DFT results

a 4-layer stack of MoSe2 in AbA BcB CbC BaB stacking, sites lettered from the bottom, anions in capitals / optB86b-vdW (remark: not checked against measurements) / atom-averaged electrostatic potential of layer 2 minus that of layer 1 (counting from the bottom) -41.4 mV / atom-averaged electrostatic potential of layer 3 minus that of layer 2 (counting from the bottom) -2.4 mV / atom-averaged electrostatic potential of layer 4 minus that of layer 3 (counting from the bottom) -58.6 mV
clean tungsten (110) surface, (cyclopentadienyl)tris(dimethylamido)hafnium adsorbed on a full inhibitor layer of 3-hexyne (bound by hexyne → C6H9* + ½ H2; 3.4 per nm²), less one molecule per cell,, 1.48 nm² cell / transition-state theory on optB88-vdW//r2SCAN+rVV10 (remark: not checked against measurements; with estimated vibrations) / kB T² d ln k_des/dT for molecular desorption at 250 °C 1.20 eV / log10[k_des,mol (s⁻¹)] at 150 °C 9.7 / log10[k_des,mol (s⁻¹)] at 250 °C 12.4
fluorine incorporated in place of oxygen in an amorphous oxide of In, Ga and Zn in the atomic ratio 3:1:2, at an O site originally bonded to In at 2.10 Å, In at 2.18 Å, In at 2.21 Å, In at 2.27 Å / DD-PBE0 (remark: a learned potential made the glass; not checked against measurements; one site in one model) / energy of reaction of ½F2 with the oxygen vacancy of charge 0 to give a filled site of charge +1 (Fermi level at the bottom of the conduction band, negative if energetically favourable) -4.60 eV / energy of reaction of ½F2 with the oxygen vacancy of charge +2 to give a filled site of charge +1 (Fermi level at the bottom of the conduction band, negative if energetically favourable) -4.89 eV
gaseous AlO(OH)⁻, doublet, anion of: hydroxooxoaluminium / ωB97X-D3(BJ) / harmonic frequency ω_1 (of 6 modes, lowest first) 225 1/cm / harmonic frequency ω_2 (of 6 modes, lowest first) 356 1/cm / harmonic frequency ω_3 (of 6 modes, lowest first) 663 1/cm / harmonic frequency ω_4 (of 6 modes, lowest first) 725 1/cm / harmonic frequency ω_5 (of 6 modes, lowest first) 984 1/cm / harmonic frequency ω_6 (of 6 modes, lowest first) 3860 1/cm
oxygen vacancy in amorphous indium–gallium–zinc oxide (In:Ga:Zn atomic ratio 2:3:1), mean over sites / DD-PBE0 (remark: a learned potential made the glass; not checked against measurements; some of its traps are shallow in r2SCAN, and may ionise in a larger cell) / transition level (2+/0) below Ec 0.38 eV / EC − ε(+2/0) after any downhill hop in each charge state 0.23 eV / Ec − Et(+2/0), both charges kept at one site 0.50 eV
vacancy-compensated Y-doped Pca2₁ HfO2, Y on 6.25% of cation sites and vacancies on 1.56% of O sites, stress-free, one quasi-random Hf30Y2O63 cell / HSE06 (remark: not checked against measurements) / a 5.258 Å / lattice parameter b 5.050 Å / unit-cell parameter c 5.090 Å
a-InGaZnO4, O atom (bonded to 1 In, 1 Ga and 1 Zn; 1.78 Å from the defect) at interstitial H (charge +1; as a hydroxyl; nearest metals Zn at 2.3 Å, Ga at 2.4 Å, Zn at 2.8 Å, In at 3.0 Å and Ga at 3.1 Å) / LAK on r2SCAN geometries (remark: such values missed their lab check; a learned potential made the glass; the structure isn't a minimum in HSE06; includes a lasting rearrangement of the glass) / ¹⁷O C_Q 2.81 MHz
clean C54-TiSi2(001), Al atom (bonded to 3 C, and to Si and Ti of the surface) of intact adsorbed AlEt3, coverage 0.64 per nm² / RPBE ΔSCF on r2SCAN+rVV10 geometries (remark: its lab check passed, but had no case like this; the thin slab distorts; the surface is metastable, as it has a lower form; its calibration, in a metal, may not carry over) / Al 2p3/2 XPS peak position on a Fermi-referenced binding-energy scale calibrated with one measured line 72.40 eV
Re(0001) with 3.8 F per nm² on its terrace, etch step *ReF2 + *F → ReF3(g) (the Re is an adatom, and takes F from the terrace), 1.05 nm² cell / RPBE//r2SCAN+rVV10 (remark: not checked against measurements; a structure isn't fully relaxed) / reaction energy to the adsorbed products, before desorption -0.02 eV
dissociation of adsorbed Ni(PF3)3 into adsorbed Ni(PF3)2 and PF3 on the Si-terminated NiSi2(111) surface / rev-vdW-DF2 (remark: this method missed its lab check; the saddle has no imaginary mode on a rigid slab) / Ea from the adsorbed reactant 0.12 eV
Ge–Sn hydrolysis (cluster: GeH2(OH)-SnH3, model for: GeSn, reagent and solvent: water), 3 further explicit waters, in pure water, direct path with no adduct / ωB97M-V/C-PCM//B3LYP-D4 (remark: this method missed its lab check) / free energy of activation ΔG_act (25 °C, max. rise from reactants or any prior minimum) 123.9 kJ mol⁻¹ / per-bond log10 TST rate (rate in s⁻¹) in water alone at T = 25 °C -8.9
gas-phase dissociative electron attachment e⁻ + MoCp(NO) → Mo(NO) + Cp⁻ / B2GP-PLYP-D3(BJ)//ωB97X-D3(BJ) (remark: not checked against measurements; a ground state's spin is unsure) / Eth (thermochemical, 0 K) 1.98 eV